With r2SCAN+rVV10, we obtain for α-ZnP2O6 in No. 15 a net magnetic moment of 0.00 μB/atom. With HSE06 hybrid DFT, we obtain for ScYLa2O6 in No. 146 a calculated least direct gap of 6.04 eV. Calculations on NeLaOBr in No. 129 with r2SCAN+rVV10 yield a volume of 23.2 Å³/atom. Calculations on ordered Rb0.5Li0.5O2 in No. 122 with r2SCAN meta-GGA (remark: the magnetic order is undecided) yield a net magnetic moment of 0.33 μB/atom.